Calculated properties

Within r²SCAN, Ir8Mg5Nb2Pb (#42) (close pair) is found to have a d_min(Pb–Pb) of 3.296 angstrom.
N8PbY7 (#69) (close pair) was studied in r²SCAN, where its d_min(Pb–Pb) equals 3.567 angstrom.